Computed values

At the r2SCAN+rVV10 level, a freestanding HfO2 membrane with (011) faces and 6 cation layers, derived from the polar oIII polymorph (Pca2_1) (polar c axis, bare surfaces) (remark: not checked against measurements; it may have no barrier to the lower form; only metastable) shows a cation layer 1 effective coordination number (layers numbered from the +P face) of 4.6, a cation layer 2 effective coordination number (layers numbered from the +P face) of 6.2, a cation layer 3 effective coordination number (layers numbered from the +P face) of 6.4, a cation layer 4 effective coordination number (layers numbered from the +P face) of 6.7, a cation layer 5 effective coordination number (layers numbered from the +P face) of 6.3 and a cation layer 6 effective coordination number (layers numbered from the +P face) of 5.3.
According to r2SCAN+rVV10, a substrate-free Hf0.5Zr0.5O2 film 6 cation layers thick, cut parallel to the (001) plane of the monoclinic P21/c crystal (Hf/Zr alternating plane by plane, after adsorption of 2 H2O per side per 27 Å² cell) (remark: not checked against measurements; sensitive to the arrangement of H) has an effective coordination number (ECoN) of cation layer 1 from the higher-vacuum-level surface of 6.6, an effective coordination number (ECoN) of cation layer 2 from the higher-vacuum-level surface of 6.7, an effective coordination number (ECoN) of cation layer 3 from the higher-vacuum-level surface of 6.7, an effective coordination number (ECoN) of cation layer 4 from the higher-vacuum-level surface of 6.7, an effective coordination number (ECoN) of cation layer 5 from the higher-vacuum-level surface of 6.7 and an effective coordination number (ECoN) of cation layer 6 from the higher-vacuum-level surface of 6.6.
At the r2SCAN+rVV10 level, a freestanding ZrO2 membrane with (100) faces and 8 cation layers, derived from the antipolar orthorhombic Pbca polymorph (orientation given in the axes of a 10.1 × 5.3 × 5.1 Å cell, both faces clean) (remark: not checked against measurements) shows a mean effective coordination number CN_eff for cation plane 1 from the top surface and its counterpart from the bottom surface of 5.4, a mean effective coordination number CN_eff for cation plane 2 from the top surface and its counterpart from the bottom surface of 6.8, a mean effective coordination number CN_eff for cation plane 3 from the top surface and its counterpart from the bottom surface of 6.9 and a mean effective coordination number CN_eff for cation plane 4 from the top surface and its counterpart from the bottom surface of 6.8.